formula  space group  method  computed energy band gap [eV]
In2ThF6  P-62m  HSE06  3.00
Lu2HfS5  C2/m, No. 12  HSE06  2.25